- B2 LuZn: r2SCAN ΔH$_{f}$ -0.38 eV per atom